DFT results

PBE+D3(BJ) gives Cs2CdCl3F in No. 107 (remark: doubtful: the cell and its end members may not have kept one structure) an enthalpy of mixing ΔH_mix from the I4/mmm end members Cs2CdCl4 and Cs2CdF4 of 59.08 meV atom⁻¹.